Within r2SCAN, Ra3Bi2MgO9 (radium bismuth magnesium oxide) [P-3m1, trigonal] is found to have an average Ra Bader charge of 1.63 e, an average Bi Bader charge of 2.53 e, an average Mg Bader charge of 1.78 e and an average O Bader charge of -1.30 e.
Ba3YZr2O9 (barium yttrium zirconium oxide) [P-3m1, trigonal] was studied in r2SCAN, where its average Ba Bader charge equals 1.59 e, its average Y Bader charge equals 2.20 e, its average Zr Bader charge equals 2.64 e and its average O Bader charge equals -1.36 e.